DFT results

| compound | symmetry | method | ΔE_f [eV per atom] |
|---|---|---|---|
| hexagonal Al2Pt3Sr | No. 191 | r²SCAN | -1.1 |